Ru$_{3}$TaGe$_{2}$, (101)-oriented film, about 11 Å thick (on the ordered crystal's own axes)
functional: hybrid DFT (HSE06)
theoretical bandgap: 0.00 eV

orthorhombic copper metasilicate (Pmma, No. 51), Mg on the Si site (MgSi), 12.5% Mg
functional: LDA+U
remark: not the ground state
total spin moment m$_{s}$ of the cell: 6.015 μ_B
largest single-site spin moment (m$_{max}$): 0.684 μ_B

titanium dichloride, Zr on the Ti site (ZrTi) in a sheet, 1 in 12
functional: DFT (r2SCAN)
conduction band minimum below the vacuum level: 3.33 eV

Cu3Au-type Pt$_{3}$V, Nb on the vanadium site (Nb$_\text{V}$), 1 in 8
functional: PBEsol+DMFT
long-time d-shell moment in the paramagnet (maximum over sites): 1.454 μ_B
largest instantaneous d-electron local moment: 2.251 μ_B